Task: estimate the r²SCAN result for ReCo$_{2}$Ni$_{2}$ [C2/m, monoclinic].
Answer: maximum local magnetic moment 1.66 Bohr magnetons, μ$_{0M}$ 0.00 T, Fermi-level spin polarization magnitude 0.00 % and min(E$_{non}$-FM) − E$_{FM}$ -62 meV per magnetic atom